{"compound": "polar o-ZrO2 with 6.25% of the cations replaced by Si", "system": "(001)-oriented film, ε = -2% (biaxial), one Zr30Si2O64 special quasirandom structure, monodomain, x1 along the long cell axis, x3 along P referenced to fluorite", "method": "r²SCAN+rVV10", "remark": "not checked against measurements; functionals disagree widely", "piezoelectric strain coefficient d33,f of a clamped thin film, normal to the film plane [pm/V]": -2.94}
{"compound": "bare TiN(100)", "system": "bis(tert-butylimido)bis(dimethylamido)molybdenum adsorbed on a full inhibitor layer of butanal (bound by butanal → C4H7O* + ½ H2; 5.6 per nm²), less one molecule per cell,, 1.78 nm² cell", "method": "rev-vdW-DF2//r²SCAN+rVV10", "remark": "not checked against measurements", "adsorption energy for molecular (undissociated) adsorption, negative if favorable [eV]": -0.66}